Calculated properties

r2SCAN meta-GGA predicts that the (100) CsCNSe surface [No. 62] (t_film = 12.1 Å) has a VBM depth below vacuum of 5.6 eV.
DFT (PBEsol) predicts that the neutral point defect Ni(Co) in Co8NiB2Si4 [No. 121] (relative to the pure elements, supercell of 30 atoms) has an energy of formation of 0.0 eV.
AM05 gives the neutral point defect Cu(i) in Mg4NiCu2 [No. 166] (supercell of 28 atoms) a mean density of states in a window of roughly ±0.4 eV centred on EF of 0.381 states/eV per atom.
r2SCAN meta-GGA predicts that the point defect Ru(Fe) in CaFe6Ge6 [No. 191] (1/18 substitution) (remark: doubtful: it includes the strain energy of another functional's geometry) has a ΔE_sub of -0.8 eV.
N12 gives the point defect Hf(La) in LaRu2AlO6 [No. 31] (1/4 substitution) (remark: doubtful: it includes the strain energy of another functional's geometry) a ΔE_sub of -0.6 eV.
PET-MAD-S 1.6 (machine-learned potential) predicts that Zr4MoW3Si4 [C2/m] has a formation energy of -0.6 eV atom⁻¹.
N12 gives Re substituting for Sn in SnS2 [I41/amd] (1 in 8) (remark: doubtful: the moment doesn't fit the electron count, so bands are partly filled on this k-mesh) a net spin magnetisation per cell of 2.333 Bohr magnetons and a maximum local spin moment of 1.298 Bohr magnetons.
optB86b-vdW predicts that the (100) Sc3SnO surface [No. 127] (t_film = 9.2 Å) (remark: doubtful: it includes the strain energy of another functional's geometry) has an E_surf of 1.5 J/m².
r2SCAN+D3(BJ) gives the (11-20) RbLaSe2 surface [No. 166] (t_film = 4.4 Å) a conduction band minimum below the vacuum level of 1.8 eV.
r2SCAN meta-GGA gives the point defect Mg(V) in alpha-divanadium pentoxide (Mg doping level: 12.5%) (remark: doubtful: the cell's symmetry or starting geometry may have kept it from a lower structure) a cell length a of 3.545 Å, a lattice parameter b of 11.65 Å, a c-axis length of 4.420 Å, a mean distance between the dopant and its 5 nearest neighbours of 1.993 Å and a ΔV/V (per-atom volumes) of 2.304 %.
r2SCAN+D3(BJ) gives the (010) surface of La2ZnIrO6 [P21/c] (8.6 Å film) a maximum local spin moment of 0.514 Bohr magnetons.
BEEF-vdW gives the (001) Ti5Se4 surface [No. 87] (t_film = 5.1 Å) a mean density of states in a window of roughly ±0.2 eV centred on EF of 0.936 states/eV per atom.
r2SCAN meta-GGA predicts that the (10-10) BaAu5 surface [No. 191] (t_film = 16.0 Å) has a nearest-neighbor distance averaged over all atoms of 2.858 Å, a slab thickness d between the centres of the outermost atoms of 14.73 Å and a shortest interatomic distance of 2.662 Å.
DFT (PBEsol) gives the (100) surface of Ti2Pt [I4/mmm] (11.0 Å film) a mean density of states in a window of roughly ±0.2 eV centred on EF of 0.923 states/eV per atom.
MACE-MPA-0 (machine-learned potential) predicts that Sr2AgPdAu8 [No. 187] has a formation energy of -0.5 eV atom⁻¹.
BEEF-vdW gives the (100) BaIr2In5 surface [No. 71] (t_film = 10.9 Å) (remark: doubtful: it includes the strain energy of another functional's geometry) an E_surf of 0.8 J/m².
GW (G₀W₀@r2SCAN) gives a neutral O vacancy in MgNiO3 [R-3] (40-atom cell) a computed width of the largest electronic gap close to EF of 1.965 eV and a computed energy gap between occupied and unoccupied states of 1.965 eV.
DFT (PBEsol) gives the (10-10) Na3Ba3PBi2 surface [No. 189] (t_film = 14.5 Å) an E_surf of 0.6 J/m².
r2SCAN meta-GGA gives the (100) RuRh2Pt surface [No. 119] (t_film = 9.5 Å) (remark: doubtful) a mean density of states in a window of roughly ±0.2 eV centred on EF of 1.430 states/eV per atom.
DFT (PBEsol) gives the (110) surface of SrAg2GeS4 [Pmn21] (10.6 Å film) an E_surf of 0.3 J/m².
rVV10 predicts that a sheet of SnGeSe2 [P21/c] (1 layer) (remark: doubtful: it relaxed to a cell whose proportions differ from the given one's by over 8%) has a VBM depth below vacuum of 4.7 eV.
r2SCAN meta-GGA gives a neutral O vacancy (site 2 of 5) in AgBiW2O8 [C2/m] (24-atom cell, from the pure elements) an energy of formation of 4.4 eV.
HSE06+D3 predicts that As2OS2 [No. 1] has an average electron effective mass of 0.40 m_0.
HSE06 hybrid DFT predicts that the point defect Sn(Ga) in Sc2ZnGa [No. 123] (1/8 substitution) has a ΔE_sub of 0.2 eV.